DFT results

DFT-r2SCAN gives NiIrSi2 (space group Pmc21) an interband imaginary permittivity ε″ at 0.5 eV of 22, an interband imaginary permittivity ε″ at 0.75 eV of 7.7, an interband imaginary permittivity ε″ at 1 eV of 12, an interband imaginary permittivity ε″ at 1.25 eV of 15, an interband imaginary permittivity ε″ at 1.5 eV of 17 and an interband imaginary permittivity ε″ at 2 eV of 18.